[r2SCAN+rVV10] 3-hexyne adsorbed on amorphous SiO2 with 2.1 OSiMe3 and 2.1 OH per nm², coverage 0.69 per nm², intact (remark: not checked against measurements; distant slab atoms move, so it may depend on the cell's size; one small patch, and a learned potential made the glass; the surface is metastable, as it has a lower form; at best metastable, as a reacted form is lower in r2SCAN+rVV10): binding energy to the surface (negative if bound) = -0.67 eV
[LAK on r2SCAN geometries] amorphous InGaZnO4 (cooled at 270 K/ps), Zn atom (neighbours O at 1.90, 2.00 and 2.04 Å; H at 1.66 Å; nearest metal Ga at 2.80 Å; 1.66 Å from the defect) at an O vacancy holding one H (charge -1; as H on metal; the missing O was bonded to 1 In and 3 Zn; nearest metals In at 1.6 Å, In at 1.8 Å, Zn at 2.0 Å, Zn at 3.6 Å and In at 3.9 Å) (remark: such values missed their lab check; a learned potential made the glass; metals trap two of the electrons, and in HSE06 such forms are almost never as stable as charge +1; includes a lasting rearrangement of the glass): ⁶⁷Zn quadrupolar coupling constant C_Q = -21.5 MHz, quadrupole asymmetry parameter η = 0.42
[ωB97M-V//ωB97X-D3(BJ)] dissociation of gaseous SiHBrI⁺ into SiHBr and I⁺ (remark: not checked against measurements): dissociation energy D_0 = 4.60 eV
[RPBE ΔSCF on r2SCAN+rVV10 geometries] bare (110) face of NiAl, Cl atom (bonded to Ga, and to Al of the surface; one of 2 alike) of intact adsorbed GaCl3, coverage 1.08 per nm² (remark: its lab check passed, but had no case like this; at best metastable, as a reacted form is lower): Cl 2p3/2 BE (vs. E_F, one-point calibration to experiment) = 198.51 eV
[HSE06-D3(BJ)//r2SCAN+rVV10] fluorinated monoclinic HfO2(-111), with 18.3 F per nm², ligand transfer F* + Si(CH3)4 → CH3* + SiF(CH3)3, which hands CH3 to a top Hf atom (originally bonded to 5 F and 3 O), 1.31 nm² cell (remark: not checked against measurements; other bonds change too; the starting site has a lower form; the surface is metastable, as it has a lower form): reaction energy from the separated reactants to the adsorbed products, before desorption = 0.16 eV
[DFT-r2SCAN] Cl adatom on hcp Ru(11-20), one per simulation cell, 80 Å² surface cell: average interfacial Ru-Cl bond length (added atoms to substrate) = 2.38 angstrom
[transition-state theory on rev-vdW-DF2//r2SCAN+rVV10] bare (100) face of TiN, MoO2Cl2 adsorbed on a full inhibitor layer of pivalic acid (bound by tBuCOOH → C5H9O2* + ½ H2; 3.9 per nm²), less one molecule per cell,, 1.78 nm² cell, gas at 10 Pa (remark: not checked against measurements; it binds more strongly between the inhibitors; the adsorbed precursor is ionized, so this holds only at about one per cell; with estimated vibrations): log10 θ_eq of the intact molecule at 400 °C, neglecting reactions = -8.9
[ωB97M-V//ωB97X-D3(BJ)] homogeneous gas-phase protolytic reaction between MoO2F2 and CH3OH producing MoO2(CH3O)F and HF (remark: this method missed its lab check on transition metals' reaction enthalpies): molar reaction enthalpy Δ_rH at T = 298 K = 6.4 kJ/mol, free enthalpy of reaction Δ_rG at 100 °C and 1 bar = 9.1 kJ/mol, free enthalpy of reaction Δ_rG at 200 °C and 1 bar = 10.3 kJ/mol, free enthalpy of reaction Δ_rG at 300 °C and 1 bar = 11.5 kJ/mol, free enthalpy of reaction Δ_rG at 400 °C and 1 bar = 12.7 kJ/mol
[r2SCAN with HSE06 band edges] aluminum nitride, C dopant on a N site (C_N) (remark: the host's gap may be too narrow; this method missed its lab check): ε(0/+) − E_v = 0.86 eV, donor ionization energy (0/+) = 4.73 eV, acceptor ionization energy (-/0) = 1.88 eV, E_c − ε(-/0) = 3.72 eV
[r2SCAN + T-matrix and Boltzmann transport] beta-silicon nitride, interstitial Fe (Fe_i), charge +1, 3 unpaired electrons, no free-carrier scattering, 1e20 defects/cm³, averaged over directions (remark: this method missed its lab check on dopants that give free carriers; the defect's scattering is probably a little low; leaves out scattering by the defect's spin or reorientation; this method makes the pure crystal's conductivity far too high): defect contribution to the thermal resistivity at 300 K = 2.0 m K/kW
[HSE06 on r2SCAN geometries (VASP)] germanium (Fd-3m), tellurium at a substitutional germanium site at the extrinsic stacking fault on the (111) plane, charge 0 (remark: not checked against measurements; the reference site may not be converged; a lower structure may be missing): ΔE_seg (site adjacent to the fault plane, nearest position, negative = segregation favored) = -0.386 eV, segregation energy at the lowest-energy site near the fault (negative = bound) = -0.381 eV
[DFT-r2SCAN] amorphous 4:2:3 indium-gallium-zinc oxide, Ga atom (bonded to 4 O; 2.84 Å from the defect) at interstitial H (charge -1; as H on metal; nearest metals In at 1.9 Å, In at 1.9 Å, Ga at 2.8 Å, Ga at 2.9 Å and In at 3.2 Å) (remark: such values missed their lab check; a learned potential made the glass; usually not the lowest form at this charge): ⁷¹Ga quadrupolar coupling constant C_Q = -17.6 MHz, quadrupole asymmetry parameter η = 0.62